Calculated properties

We ran harmonic transition-state theory on r2SCAN+rVV10//rev-vdW-DF2 on the reaction CHCO* → CH* + CO* on Rh(100) (remark: the same calculation in rev-vdW-DF2 missed its lab check on barriers) and found that its log10 of the forward rate coefficient in s⁻¹ at 200 °C is 10.3, its log10 of the forward rate coefficient in s⁻¹ at 300 °C is 10.7, its log10 of the forward rate coefficient in s⁻¹ at 400 °C is 11.1 and its log10 of the reverse rate coefficient in s⁻¹ per surface site at 300 °C, for unit coverages of the reacting species is -1.6.
We ran harmonic transition-state theory on r2SCAN+rVV10//rev-vdW-DF2 on the reaction Ir(CH2CHCHCH2)(Cp)* → Ir(CH2CHCHCH2)* + (Cp)* on Ir(211) precovered with 1.6 (Cp) per nm² (1.82 nm² cell) (remark: the same calculation in rev-vdW-DF2 missed its lab check on clean surfaces' barriers; the barrier may be too high, as the path starts above the reactants' lowest state; DFT didn't follow the whole path; may be too fast, as any rise to the separated fragments isn't counted) and found that its log10 of the forward rate coefficient in s⁻¹ at 200 °C is -3.5, its log10 of the forward rate coefficient in s⁻¹ at 300 °C is -0.8, its log10 of the forward rate coefficient in s⁻¹ at 400 °C is 1.1 and its log10 of the reactive sticking coefficient at 300 °C, neglecting site blocking by the layer is 0.0.
We ran harmonic transition-state theory on RPBE//rev-vdW-DF2 on the reaction (CH3)3CNH2* → CH3C(CH2)(CH3)NH2* + H* on Mo(110) with 1.1 toluene per nm² preadsorbed (1.75 nm² cell) (remark: may be too fast, as any rise to the separated fragments isn't counted) and found that its log10 of the forward rate coefficient in s⁻¹ at 200 °C is 3.8, its log10 of the forward rate coefficient in s⁻¹ at 300 °C is 5.3 and its log10 of the forward rate coefficient in s⁻¹ at 400 °C is 6.3.